Task: estimate the r²SCAN+rVV10 result for a neutral vacant Fe site in FeI<sub>2</sub> (iron(II) iodide) (space group P-3m1, No. 164) (supercell of 24 atoms, under iodine-rich conditions) (remark: doubtful: it includes the strain energy of another functional's geometry).
Answer: energy of formation -1.36 eV